DFT results

Crystal, Space group, Theory, Plasma frequency [eV], Rms Fermi velocity [×10⁵ m/s], Resistivity times mean free path [×10⁻¹⁶ Ω m²], Lowest plasma frequency [eV], Highest plasma frequency [eV], Resistivity times mean free path along best axis [×10⁻¹⁶ Ω m²]
Y6Cu2S, P21/c, r2SCAN, 1.28, 1.38, 45.0, 1.19, 1.33, 40.9
Mg2MnPd9, P4/mmm, r2SCAN, 4.57, 3.56, 10.4, 4.09, 4.80, 9.67
YAg3Al2, Cmmm, r2SCAN, 5.31, 7.45, 13.8, 5.02, 5.65, 12.6
NbPd2Au, Pmmn, r2SCAN, 4.13, 4.17, 13.4, 2.98, 5.78, 6.96
NiIr3Si2, P-4m2, r2SCAN, 6.88, 6.97, 8.00, 6.41, 7.09, 7.48
Y5Mg4Hf, P4/mmm, r2SCAN, 2.48, 2.86, 25.3, 2.09, 2.65, 22.4
Ir4Zn2SnGe, P4/mmm, r2SCAN, 6.30, 8.74, 11.3, 5.72, 7.31, 7.86
BaGa2Ge2, P-3m1, r2SCAN, 2.26, 5.60, 58.0, 1.75, 2.48, 50.4